Calculated properties

With HSE06 on r2SCAN geometries, we obtain for a Ga atom (bonded to 4 O; 3.96 Å from the defect) at an O vacancy (charge 0; the missing O was bonded to 2 Ga and 1 Zn; nearest metals Ga at 1.5 Å, Ga at 1.6 Å, Zn at 2.7 Å, Ga at 3.0 Å and Ga at 3.5 Å) in amorphous phase of In-Ga-Zn-O with 1:4:1 cation stoichiometry (remark: such values missed their lab check; a learned potential made the glass) a C_Q (e²qQ/h) of ⁷¹Ga of 15.9 MHz.

Calculations on a surface Ti atom (bonded to 5 N, and to N of the adsorbate; level with the adsorbate-free surface's top heavy atom; one of 4 alike) beside the adsorbed product of the step Sn(NMe2)4 → Sn(NMe2)3* + NMe2* on clean TiN(100) (coverage 0.86 per nm²) with r2SCAN ΔSCF on r2SCAN+rVV10 geometries (remark: its lab check passed, but had no case like this; the product may have lower forms) yield a ΔEB(Ti 2p3/2) relative to the substrate line of 0.32 eV, a Ti 2p3/2 initial-state shift vs. the substrate line of 0.43 eV and a final-state contribution to the Ti 2p3/2 core-level shift relative to the substrate peak of -0.11 eV.